DFT results

At the ωB97M-V/SMD//B3LYP-D4 with no outer waters level, [TiOCl3(OH)]2- in aqueous media (distorted square-based pyramid, 2S+1 = 1) shows a HOMO energy of -9.243 eV, an energy of the lowest unoccupied molecular orbital (which may be diffuse) of 0.732 eV, a ΔE_solv (continuum model) of -761.5 kJ mol⁻¹ and a μ about the COM of 2.46 D. At the ωB97M-V/SMD//B3LYP-D4 with no outer waters level, C5H11NO2S in aqueous solution (singlet, protonated at amine N; ligand, in any protonation state: L-methioninate) shows a HOMO energy of -8.841 eV, an energy of the lowest unoccupied molecular orbital (which may be diffuse) of 0.882 eV, a ΔE_solv (continuum model) of -171.1 kJ mol⁻¹ and a μ of 16.19 D. At the ωB97M-V/SMD//B3LYP-D4 with no outer waters level, [Pb(H2O)6]2+ in water (distorted pentagonal pyramidal, singlet) shows a HOMO energy of -10.929 eV, an energy of the lowest unoccupied molecular orbital (which may be diffuse) of 0.470 eV, a ΔE_solv (continuum model) of -942.1 kJ mol⁻¹ and a μ about the COM of 7.43 D. According to ωB97M-V/SMD//B3LYP-D4 with no outer waters, [WO2F2(OH)2]2- in aqueous media (distorted octahedral structure, 2S + 1 = 1) has a HOMO energy of -9.958 eV, an energy of the lowest unoccupied molecular orbital (which may be diffuse) of 1.084 eV, a ΔE_solv (continuum model) of -892.2 kJ mol⁻¹ and a μ about the COM of 1.42 D. At the ωB97M-V/SMD//B3LYP-D4 with no outer waters level, [Ti(NH3)(OH)4] (solvent: water) (trigonal bipyramid, spin singlet) shows a HOMO energy of -10.937 eV, an energy of the lowest unoccupied molecular orbital (which may be diffuse) of 0.644 eV, a ΔE_solv (continuum model) of -111.9 kJ mol⁻¹ and a μ of 7.57 D. At the ωB97M-V/SMD//B3LYP-D4 with no outer waters level, [GeCl2(OH)2(H2O)] (solvent: water) (trigonal bipyramid, spin singlet) shows a HOMO energy of -10.880 eV, an energy of the lowest unoccupied molecular orbital (which may be diffuse) of 0.253 eV, a ΔE_solv (continuum model) of -71.3 kJ mol⁻¹ and a μ of 5.44 D. At the ωB97M-V/SMD//B3LYP-D4 with no outer waters level, aqueous [Si(C6H4O2)2(OH)]⁻ (trigonal bipyramidal, singlet, ligand bound by 4 phenolic O; ligand, in any protonation state: catecholate) shows a HOMO energy of -7.845 eV, an energy of the lowest unoccupied molecular orbital (which may be diffuse) of 0.873 eV, a ΔE_solv (continuum model) of -212.1 kJ mol⁻¹ and a μ about the COM of 2.59 D. According to ωB97M-V/SMD//B3LYP-D4 with no outer waters, the aqueous species Ru(H2P2O7)(H2O)5⁺ (octahedral, doublet, ligand bound by 1 phosphoryl O, protonated at phosphoryl O ×2; ligand, in any protonation state: pyrophosphate) has a HOMO energy of -10.000 eV, an energy of the lowest unoccupied molecular orbital (which may be diffuse) of -1.303 eV, a ΔE_solv (continuum model) of -504.7 kJ mol⁻¹ and a μ about the COM of 24.60 D. At the ωB97M-V/SMD//B3LYP-D4 with no outer waters level, the aqueous species Fe(NO3)(OH)(H2O)4⁺ (octahedral, sextet, ligand bound by 1 O; ligand, in any protonation state: nitrate) (remark: a structure keeps a stray imaginary mode) shows a HOMO energy of -10.800 eV, an energy of the lowest unoccupied molecular orbital (which may be diffuse) of -1.453 eV, a ΔE_solv (continuum model) of -429.7 kJ mol⁻¹ and a μ about the COM of 21.34 D. According to ωB97M-V/SMD//B3LYP-D4 with no outer waters, [Sn(C6H4O2)(OH)2]2- in aqueous media (distorted seesaw, singlet, ligand bound by 2 phenolic O; ligand, in any protonation state: catecholate) has a HOMO energy of -6.874 eV, an energy of the lowest unoccupied molecular orbital (which may be diffuse) of 1.089 eV, a ΔE_solv (continuum model) of -807.5 kJ mol⁻¹ and a μ about the COM of 6.36 D. At the ωB97M-V/SMD//B3LYP-D4 with no outer waters level, aqueous-phase [Cr(H2O)6]3+ (six-coordinate octahedral, total spin 3/2) shows a HOMO energy of -12.449 eV, an energy of the lowest unoccupied molecular orbital (which may be diffuse) of -0.584 eV, a ΔE_solv (continuum model) of -1988.0 kJ mol⁻¹ and a μ about the COM of 4.31 D. According to ωB97M-V/SMD//B3LYP-D4 with no outer waters, aqueous [CrCl2(OH)(H2O)3] (octahedral, quartet) has a HOMO energy of -9.895 eV, an energy of the lowest unoccupied molecular orbital (which may be diffuse) of 0.029 eV, a ΔE_solv (continuum model) of -155.6 kJ mol⁻¹ and a μ of 8.97 D. According to ωB97M-V/SMD//B3LYP-D4 with no outer waters, [Pt(H2O)4]2+ in water (four-coordinate square planar, total spin 0) has a HOMO energy of -10.311 eV, an energy of the lowest unoccupied molecular orbital (which may be diffuse) of 0.051 eV, a ΔE_solv (continuum model) of -997.2 kJ mol⁻¹ and a μ about the COM of 0.65 D. At the ωB97M-V/SMD//B3LYP-D4 with no outer waters level, [Cu(NO3)(OH)]⁻ in aqueous solution (linear, singlet, ligand bound by 1 O; ligand, in any protonation state: nitrate) shows a HOMO energy of -8.774 eV, an energy of the lowest unoccupied molecular orbital (which may be diffuse) of 0.784 eV, a ΔE_solv (continuum model) of -226.1 kJ mol⁻¹ and a μ about the COM of 3.18 D. According to ωB97M-V/SMD//B3LYP-D4 with no outer waters, the aqueous species Ru(C2H2O2S)(H2O)4⁺ (octahedral, doublet, ligand bound by 1 carboxyl O and 1 thiol S; ligand, in any protonation state: thioglycolate) has a HOMO energy of -8.572 eV, an energy of the lowest unoccupied molecular orbital (which may be diffuse) of -1.094 eV, a ΔE_solv (continuum model) of -411.2 kJ mol⁻¹ and a μ about the COM of 17.89 D. At the ωB97M-V/SMD//B3LYP-D4 with no outer waters level, aqueous [Hf(H3SiO4)(OH)(H2O)5]²⁺ (distorted pentagonal bipyramidal, singlet, ligand bound by 1 O, protonated at O ×3; ligand, in any protonation state: silicate) shows a HOMO energy of -11.281 eV, an energy of the lowest unoccupied molecular orbital (which may be diffuse) of 0.287 eV, a ΔE_solv (continuum model) of -996.5 kJ mol⁻¹ and a μ about the COM of 21.88 D. According to ωB97M-V/SMD//B3LYP-D4 with no outer waters, aqueous [Cr(C2H4O7P2)(H2O)4]⁻ (octahedral, quartet, ligand bound by 2 phosphoryl O, protonated at alcohol O; ligand, in any protonation state: 1-hydroxyethane-1,1-diphosphonate) has a HOMO energy of -9.490 eV, an energy of the lowest unoccupied molecular orbital (which may be diffuse) of 0.557 eV, a ΔE_solv (continuum model) of -586.1 kJ mol⁻¹ and a μ about the COM of 31.54 D. According to ωB97M-V/SMD//B3LYP-D4 with no outer waters, [Ga(C6H5O7)(OH)(H2O)2]⁻ in aqueous solution (octahedral, singlet, ligand bound by 1 alcohol O and 2 carboxyl O, protonated at carboxyl O; ligand, in any protonation state: citrate) has a HOMO energy of -9.546 eV, an energy of the lowest unoccupied molecular orbital (which may be diffuse) of 0.615 eV, a ΔE_solv (continuum model) of -372.5 kJ mol⁻¹ and a μ about the COM of 17.79 D. At the ωB97M-V/SMD//B3LYP-D4 with no outer waters level, aqueous-phase [Ce(H2O)8]3+ (square antiprismatic, doublet) shows a HOMO energy of -9.406 eV, an energy of the lowest unoccupied molecular orbital (which may be diffuse) of 0.148 eV, a ΔE_solv (continuum model) of -1853.2 kJ mol⁻¹ and a μ about the COM of 0.64 D. According to ωB97M-V/SMD//B3LYP-D4 with no outer waters, aqueous [GeF6]²⁻ (octahedral, singlet) has a HOMO energy of -11.811 eV, an energy of the lowest unoccupied molecular orbital (which may be diffuse) of 0.972 eV, a ΔE_solv (continuum model) of -860.0 kJ mol⁻¹ and a μ about the COM of 0.01 D. At the ωB97M-V/SMD//B3LYP-D4 with no outer waters level, the hydrated C3H8NO3⁺ ion in solution (singlet, protonated at alcohol O, amine N and carboxyl O; ligand, in any protonation state: L-serinate) shows a HOMO energy of -10.871 eV, an energy of the lowest unoccupied molecular orbital (which may be diffuse) of 0.799 eV, a ΔE_solv (continuum model) of -323.8 kJ mol⁻¹ and a μ about the COM of 8.11 D. According to ωB97M-V/SMD//B3LYP-D4 with no outer waters, [Al(C6H6NO6)(H2O)2] (solvent: water) (octahedral, singlet, ligand bound by 1 amine N and 3 carboxyl O; ligand, in any protonation state: nitrilotriacetate) has a HOMO energy of -10.264 eV, an energy of the lowest unoccupied molecular orbital (which may be diffuse) of 0.570 eV, a ΔE_solv (continuum model) of -259.6 kJ mol⁻¹ and a μ of 14.00 D. According to ωB97M-V/SMD//B3LYP-D4 with no outer waters, [NiCl3(H2O)3]⁻ in aqueous solution (octahedral structure, 2S + 1 = 3) has a HOMO energy of -9.232 eV, an energy of the lowest unoccupied molecular orbital (which may be diffuse) of 0.690 eV, a ΔE_solv (continuum model) of -263.3 kJ mol⁻¹ and a μ about the COM of 9.23 D. At the ωB97M-V/SMD//B3LYP-D4 with no outer waters level, aqueous [Ag(NH2OH)(OH)] (linear, singlet, ligand bound by 1 amine N, protonated at O on N; ligand, in any protonation state: hydroxylamine) shows a HOMO energy of -9.378 eV, an energy of the lowest unoccupied molecular orbital (which may be diffuse) of 0.753 eV, a ΔE_solv (continuum model) of -106.0 kJ mol⁻¹ and a μ of 8.60 D.